DFT results

crystal & space group & system & theory & calculated band gap E_g [eV] \\
\hline
Ti2Si5C7 & R3m & -2.25% biaxial strain in the (0001) plane & GW (G₀W₀@PBE) & 1.81 \\